At the DFT (r2SCAN) level, tetragonal hafnium vanadium arsenide HfVAs (001) [I4/mmm] shows a surface energy of 1.76 J/m2.